crystal; symmetry; theory; result
Ba1 F8 O2 V2; P-1; r2SCAN+rVV10; "hole effective mass along a direction 15° from [110] 4.4 m_0; hole effective mass along a direction 11° from [1−1−1] 15 m_0; hole effective mass along a direction 19° from [101] 22 m_0"
Dy3 S7 Sc2; C2/m; r²SCAN; "wavelength of the dip in R(λ) 690 nm; R at the reflectance dip 14 %"
SrMn(AsO4)2; C2/m; GW (G₀W₀@r2SCAN); "calculated minimum vertical gap between the valence and conduction bands 3.80 eV; calculated band gap in the presence of spin-orbit coupling 3.73 eV; quasi-particle pole strength at the valence band top 0.72; CBM quasiparticle weight Z 0.70"
Ba3Pt2Zn4; C2/m; r²SCAN; average volume per atom 26.8 Å³ per atom
Ag1 Ba2 N1 Pt1; P4/mmm; r2SCAN+rVV10; "shear modulus 29.7 GPa; Young's modulus of elasticity 77.1 GPa; Poisson ratio (ν) 0.30; ρ 7.76 g/cc; bulk modulus B 57.7 GPa; A^U 1.9"
C2H6CuISe; P2_1/c; r2SCAN+rVV10 shifted to the HSE06 gap; "refractive index extrapolated to infinite wavelength 1.94; ion-clamped dielectric constant 3.76; optical constant n at 589 nm 2.00; optical anisotropy Δn in the long-wavelength limit 0.036; optical anisotropy Δn (589 nm) 0.038; Abbe number Vd 23"
Cl3 Fr1 Mn1; P6_3/mmc; r2SCAN+U+rVV10; average volume per atom 28.6 Å³ per atom
B6 Ga3 Ni20; Fm-3m; r²SCAN; "Ni 3d contribution to N(EF) in states per eV per Ni atom 0.50; Ga 4s contribution to N(EF) in states per eV per Ga atom 0.023; Ga 4p contribution to N(EF) in states per eV per Ga atom 0.21; B 2p contribution to N(EF) in states per eV per B atom 0.18"